DFT results

## the aqueous conversion of [WO(C6H4O2)(OH)(H2O)2] (distorted octahedral, doublet, ligand bound by 2 phenolic O) to [WO(C6H4O2)(OH)(H2O)] (trigonal bipyramidal, doublet, ligand bound by 2 phenolic O), balanced by liquid water; ligand, in any protonation state: catecholate
LC-ωPBE-D3(BJ)/SMD//B3LYP-D4 with no outer waters results
remark: not checked against measurements
standard Gibbs free energy change at 25 °C: -1.4 kJ/mol

## aqueous conversion of [Sr(C3H2O4)(H2O)7] (square antiprismatic, singlet, ligand bound by 1 carboxyl O) to [Sr(C3H2O4)(H2O)6] (capped trigonal prismatic, singlet, ligand bound by 1 carboxyl O), balanced by liquid water; ligand, in any protonation state: malonate
r²SCAN-D4/SMD//B3LYP-D4 with no outer waters results
remark: not checked against measurements
standard Gibbs free energy change at 25 °C: 6.2 kJ/mol